Calculated properties

RbNa2AsCl6 (space group R-3) / SevenNet-l3i5+D3(BJ) (machine-learned potential) / formation energy from the elements: -1.52 eV/atom
Zr3PtPd2Al3 (space group P31m), Cu substituting for Pd, 1 in 6 / SG4 / average DOS within approximately ±0.4 eV of the Fermi level: 0.668 states/eV per atom
MoWTaSi6 (space group I4mm) / rev-vdW-DF2 (remark: doubtful: it includes the strain energy of another functional's geometry) / formation energy from the elements: -0.32 eV/atom
Ag2RhSr4 (space group C2/m) / PBEsol / average DOS within approximately ±0.2 eV of the Fermi level: 0.614 states/eV per atom / shear modulus (VRH average): 12.04 GPa / E_VRH: 31.63 GPa / Poisson's ratio from the Hill-averaged bulk and shear moduli: 0.313 / polycrystalline longitudinal sound velocity: 2.989 km/s / shear sound speed (polycrystalline): 1.560 km/s